DFT results

Task: estimate the r²SCAN result for hexagonal intermetallic CeGa2 (P6/mmm, hexagonal).
Answer: electrons per atom (filled shells, Ce 5d) 2.1, band centre from the Fermi level (filled shells, Ce 5d) -1.74 eV, electrons per atom (filled shells, Ce 4f) 1.1, band centre from the Fermi level (filled shells, Ce 4f) -0.20 eV, electrons per atom (filled shells, Ga 4s) 1.0 and band centre from the Fermi level (filled shells, Ga 4s) -6.74 eV

Task: estimate the r²SCAN result for CaGeSi (R-3m).
Answer: electrons per atom (filled shells, Ge 4s) 1.5, band centre from the Fermi level (filled shells, Ge 4s) -9.16 eV, electrons per atom (filled shells, Ge 4p) 3.2, band centre from the Fermi level (filled shells, Ge 4p) -3.47 eV, electrons per atom (filled shells, Si 3p) 3.1 and band centre from the Fermi level (filled shells, Si 3p) -3.33 eV

Task: estimate the r²SCAN result for cubic lanthanum magnesium selenide (La6Mg23Se) (Fm-3m, cubic).
Answer: electrons per atom (filled shells, La 5d) 2.8, band centre from the Fermi level (filled shells, La 5d) -1.35 eV, electrons per atom (filled shells, La 4f) 0.1, band centre from the Fermi level (filled shells, La 4f) -1.05 eV, electrons per atom (filled shells, Se 4p) 4.4 and band centre from the Fermi level (filled shells, Se 4p) -4.10 eV

Task: estimate the r2SCAN+rVV10 result for BaAg2SiTe3Se (P1).
Answer: electrons per atom (filled shells, Ag 4d) 9.9, band centre from the valence band top (filled shells, Ag 4d) -4.71 eV, electrons per atom (filled shells, Ba 5p) 6.0, band centre from the valence band top (filled shells, Ba 5p) -14.26 eV, electrons per atom (filled shells, Si 3p) 2.4 and electrons per atom (filled shells, Te 5s) 1.8

Task: estimate the r²SCAN result for orthorhombic zirconium germanide (Zr5Ge4) (Pnma, orthorhombic).
Answer: electrons per atom (filled shells, Zr 4d) 3.1, band centre from the Fermi level (filled shells, Zr 4d) -2.04 eV, electrons per atom (filled shells, Ge 4s) 1.3, band centre from the Fermi level (filled shells, Ge 4s) -8.97 eV, electrons per atom (filled shells, Ge 4p) 3.0 and band centre from the Fermi level (filled shells, Ge 4p) -2.94 eV

Task: estimate the r²SCAN result for cubic cerium magnesium carbide (Ce6Mg23C) (Fm-3m, cubic).
Answer: electrons per atom (filled shells, Ce 5d) 2.7, band centre from the Fermi level (filled shells, Ce 5d) -1.31 eV, electrons per atom (filled shells, Ce 4f) 1.1, band centre from the Fermi level (filled shells, Ce 4f) -0.46 eV, electrons per atom (filled shells, C 2p) 3.1 and band centre from the Fermi level (filled shells, C 2p) -1.98 eV

Q: What does r2SCAN+rVV10 give for monoclinic nickel palladium antimonide (NiPdSb6) (C2/m, monoclinic)?
A: The electrons per atom (filled shells, Ni 3d) is 8.9, the band centre from the Fermi level (filled shells, Ni 3d) is -2.66 eV, the electrons per atom (filled shells, Pd 4d) is 9.2, the band centre from the Fermi level (filled shells, Pd 4d) is -4.23 eV, the electrons per atom (filled shells, Sb 5s) is 1.7 and the band centre from the Fermi level (filled shells, Sb 5s) is -9.66 eV.

Q: What does r²SCAN give for tetragonal intermetallic Ti5Zn3 (P4/mmm, tetragonal)?
A: The electrons per atom (filled shells, Ti 3d) is 3.1, the band centre from the Fermi level (filled shells, Ti 3d) is -1.45 eV, the electrons per atom (filled shells, Zn 3d) is 9.9 and the band centre from the Fermi level (filled shells, Zn 3d) is -7.35 eV.

Q: What does r²SCAN give for cubic intermetallic CaLaPtCu (F-43m, cubic)?
A: The electrons per atom (filled shells, La 5d) is 2.6, the band centre from the Fermi level (filled shells, La 5d) is -2.32 eV, the electrons per atom (filled shells, La 4f) is 0.2, the band centre from the Fermi level (filled shells, La 4f) is -2.28 eV, the electrons per atom (filled shells, Pt 5d) is 9.1 and the band centre from the Fermi level (filled shells, Pt 5d) is -3.15 eV.

Q: What does r²SCAN give for Sr3Zn3In2 (Cmcm)?
A: The electrons per atom (filled shells, Zn 3d) is 10, the band centre from the Fermi level (filled shells, Zn 3d) is -7.23 eV, the electrons per atom (filled shells, In 5s) is 1.6, the band centre from the Fermi level (filled shells, In 5s) is -5.21 eV, the electrons per atom (filled shells, In 5p) is 3.2 and the band centre from the Fermi level (filled shells, In 5p) is -1.77 eV.

Q: What does r2SCAN+rVV10 give for monoclinic H5IO6 (P21/c, monoclinic)?
A: The electrons per atom (filled shells, H 1s) is 0.3, the band centre from the valence band top (filled shells, H 1s) is -6.30 eV, the electrons per atom (filled shells, I 5p) is 1.6, the band centre from the valence band top (filled shells, I 5p) is -6.60 eV, the electrons per atom (filled shells, O 2p) is 4.9 and the band centre from the valence band top (filled shells, O 2p) is -2.59 eV.

Task: estimate the r²SCAN result for hexagonal intermetallic HfZnGa (P63/mmc, hexagonal).
Answer: electrons per atom (filled shells, Hf 5d) 3.4, band centre from the Fermi level (filled shells, Hf 5d) -2.47 eV, electrons per atom (filled shells, Zn 3d) 9.9, band centre from the Fermi level (filled shells, Zn 3d) -7.88 eV, electrons per atom (filled shells, Ga 4s) 1.2 and band centre from the Fermi level (filled shells, Ga 4s) -7.51 eV

Q: What does r²SCAN give for hexagonal intermetallic LaCu2Zn3 (P6/mmm, hexagonal)?
A: The electrons per atom (filled shells, La 5d) is 3.0, the band centre from the Fermi level (filled shells, La 5d) is -2.09 eV, the electrons per atom (filled shells, La 4f) is 0.2, the band centre from the Fermi level (filled shells, La 4f) is -1.93 eV, the electrons per atom (filled shells, Cu 3d) is 9.8 and the band centre from the Fermi level (filled shells, Cu 3d) is -3.17 eV.

Task: estimate the r2SCAN+rVV10 result for hexagonal La3AuGeSe7 (P63, hexagonal).
Answer: electrons per atom (filled shells, La 5d) 1.8, electrons per atom (filled shells, La 4f) 0.2, band centre from the valence band top (filled shells, La 4f) -1.31 eV, electrons per atom (filled shells, Au 5d) 9.5, band centre from the valence band top (filled shells, Au 5d) -3.50 eV and electrons per atom (filled shells, Ge 4s) 1.3

Q: What does r²SCAN give for Ac2OsO6 (P21/c)?
A: The electrons per atom (filled shells, Ac 6d) is 1.0, the band centre from the valence band top (filled shells, Ac 6d) is -3.87 eV, the electrons per atom (filled shells, Ac 5f) is 0.4, the band centre from the valence band top (filled shells, Ac 5f) is -3.32 eV, the electrons per atom (filled shells, Os 5d) is 5.0 and the band centre from the valence band top (filled shells, Os 5d) is -5.20 eV.

Task: estimate the r²SCAN result for BaHgIn3 (I4mm).
Answer: electrons per atom (filled shells, Ba 5p) 6.0, band centre from the Fermi level (filled shells, Ba 5p) -14.14 eV, electrons per atom (filled shells, Hg 5d) 9.9, band centre from the Fermi level (filled shells, Hg 5d) -7.78 eV, electrons per atom (filled shells, In 5s) 1.3 and band centre from the Fermi level (filled shells, In 5s) -5.40 eV

Q: What does r2SCAN+rVV10 give for monoclinic ordered Ca3Sb1.5As0.5 (P21/c, monoclinic)?
A: The electrons per atom (filled shells, Sb 5s) is 1.8, the band centre from the valence band top (filled shells, Sb 5s) is -8.06 eV, the electrons per atom (filled shells, Sb 5p) is 5.0, the band centre from the valence band top (filled shells, Sb 5p) is -1.13 eV, the electrons per atom (filled shells, As 4s) is 1.8 and the band centre from the valence band top (filled shells, As 4s) is -9.66 eV.

Task: estimate the r2SCAN+rVV10 result for orthorhombic barium copper antimonide (BaCu2Sb4) (Fddd, orthorhombic).
Answer: electrons per atom (filled shells, Ba 5p) 6.0, band centre from the Fermi level (filled shells, Ba 5p) -14.52 eV, electrons per atom (filled shells, Cu 3d) 9.8, band centre from the Fermi level (filled shells, Cu 3d) -3.30 eV, electrons per atom (filled shells, Sb 5s) 1.7 and band centre from the Fermi level (filled shells, Sb 5s) -9.73 eV

Q: What does r²SCAN give for cubic intermetallic TiRuIrIn (F-43m, cubic)?
A: The electrons per atom (filled shells, Ti 3d) is 2.7, the band centre from the Fermi level (filled shells, Ti 3d) is -3.08 eV, the electrons per atom (filled shells, Ru 4d) is 7.5, the band centre from the Fermi level (filled shells, Ru 4d) is -2.80 eV, the electrons per atom (filled shells, Ir 5d) is 8.0 and the band centre from the Fermi level (filled shells, Ir 5d) is -3.65 eV.

Task: estimate the r2SCAN+rVV10 result for trigonal Ni(BrO4)2·6H2O (P-3, trigonal).
Answer: electrons per atom (filled shells, Ni 3d) 8.2, band centre from the valence band top (filled shells, Ni 3d) -0.85 eV, electrons per atom (filled shells, H 1s) 0.3, band centre from the valence band top (filled shells, H 1s) -7.65 eV, electrons per atom (filled shells, Br 4p) 1.7 and band centre from the valence band top (filled shells, Br 4p) -7.14 eV

Task: estimate the r²SCAN result for rhombohedral copper rhodium selenide (CuRhSe2) (R-3m, rhombohedral).
Answer: electrons per atom (filled shells, Cu 3d) 9.7, band centre from the valence band top (filled shells, Cu 3d) -2.01 eV, electrons per atom (filled shells, Rh 4d) 8.0, band centre from the valence band top (filled shells, Rh 4d) -2.55 eV, electrons per atom (filled shells, Se 4p) 4.5 and band centre from the valence band top (filled shells, Se 4p) -3.67 eV

Task: estimate the r2SCAN+rVV10 result for C25H31O2Rh (P1).
Answer: electrons per atom (filled shells, O 2p) 4.6 and band centre from the valence band top (filled shells, O 2p) -4.75 eV

Task: estimate the r²SCAN result for Cu2Ta4O11 (C2/c).
Answer: electrons per atom (filled shells, Cu 3d) 9.7, band centre from the valence band top (filled shells, Cu 3d) -1.17 eV, electrons per atom (filled shells, Ta 5d) 2.3, band centre from the valence band top (filled shells, Ta 5d) -6.01 eV, electrons per atom (filled shells, O 2p) 4.9 and band centre from the valence band top (filled shells, O 2p) -4.78 eV

Task: estimate the r²SCAN result for orthorhombic intermetallic Pd3Au4In (Immm, orthorhombic).
Answer: electrons per atom (filled shells, In 5p) 2.0 and band centre from the Fermi level (filled shells, In 5p) -4.10 eV

Q: What does r²SCAN give for orthorhombic intermetallic Ba2Pt3Zn5 (Ibam, orthorhombic)?
A: The electrons per atom (filled shells, Ba 5p) is 6.0, the band centre from the Fermi level (filled shells, Ba 5p) is -13.39 eV, the electrons per atom (filled shells, Pt 5d) is 9.4, the band centre from the Fermi level (filled shells, Pt 5d) is -2.98 eV, the electrons per atom (filled shells, Zn 3d) is 10 and the band centre from the Fermi level (filled shells, Zn 3d) is -7.34 eV.

Task: estimate the r²SCAN result for hexagonal intermetallic Y3Pt2ZnIn3 (P-62m, hexagonal).
Answer: electrons per atom (filled shells, In 5s) 1.2, band centre from the Fermi level (filled shells, In 5s) -5.93 eV, electrons per atom (filled shells, In 5p) 2.5 and band centre from the Fermi level (filled shells, In 5p) -2.70 eV

Task: estimate the r²SCAN result for CaFe6Ga6 (Immm).
Answer: electrons per atom (filled shells, Fe 3d) 6.8, band centre from the Fermi level (filled shells, Fe 3d) -2.57 eV, electrons per atom (filled shells, Ga 4s) 1.3, band centre from the Fermi level (filled shells, Ga 4s) -6.58 eV, electrons per atom (filled shells, Ga 4p) 2.4 and band centre from the Fermi level (filled shells, Ga 4p) -3.41 eV

Task: estimate the r²SCAN result for tetragonal intermetallic ZnGa5Bi (P4/mmm, tetragonal).
Answer: electrons per atom (filled shells, Bi 6s) 1.8, band centre from the Fermi level (filled shells, Bi 6s) -10.61 eV, electrons per atom (filled shells, Bi 6p) 2.8 and band centre from the Fermi level (filled shells, Bi 6p) -3.04 eV

Q: What does r2SCAN+U give for La3NpO4Cl4 (P4mm)?
A: The electrons per atom (filled shells, La 5d) is 1.2, the band centre from the valence band top (filled shells, La 5d) is -4.57 eV, the electrons per atom (filled shells, La 4f) is 0.2, the band centre from the valence band top (filled shells, La 4f) is -3.64 eV, the electrons per atom (filled shells, Np 6d) is 1.2 and the band centre from the valence band top (filled shells, Np 6d) is -4.64 eV.

Task: estimate the r²SCAN result for hexagonal intermetallic BaIrGa (P63/mmc, hexagonal).
Answer: electrons per atom (filled shells, Ba 5p) 5.9, band centre from the Fermi level (filled shells, Ba 5p) -13.62 eV, electrons per atom (filled shells, Ir 5d) 8.4, band centre from the Fermi level (filled shells, Ir 5d) -2.21 eV, electrons per atom (filled shells, Ga 4s) 1.4 and band centre from the Fermi level (filled shells, Ga 4s) -6.67 eV

Task: estimate the r2SCAN+rVV10 result for monoclinic Ag2I2Cl5 (C2/m, monoclinic).
Answer: electrons per atom (filled shells, Ag 4d) 9.7, band centre from the Fermi level (filled shells, Ag 4d) -3.20 eV, electrons per atom (filled shells, I 5p) 4.6, band centre from the Fermi level (filled shells, I 5p) -2.74 eV, electrons per atom (filled shells, Cl 3p) 5.4 and band centre from the Fermi level (filled shells, Cl 3p) -2.90 eV

Q: What does r²SCAN give for PbTi2O6 (C2/m)?
A: The electrons per atom (filled shells, O 2p) is 4.9 and the band centre from the valence band top (filled shells, O 2p) is -2.02 eV.